Computed values

PBE predicts that Mo3N2 (space group R3m) has a density of electronic states g(E) within roughly 0.2 eV on either side of the Fermi level of 0.542 states/eV per atom. LDA gives VWGe2Si2 (space group P4/mmm) (+2% biaxial strain in (001), no Poisson relaxation) a density of electronic states g(E) within roughly 0.2 eV on either side of the Fermi level of 0.367 states/eV per atom. PBE gives Ti2HfCN2 (space group I4/mmm) a density of electronic states g(E) within roughly 0.2 eV on either side of the Fermi level of 0.381 states/eV per atom. PBE predicts that InTlBi2 (space group P3m1) has a density of electronic states g(E) within roughly 0.2 eV on either side of the Fermi level of 0.107 states/eV per atom.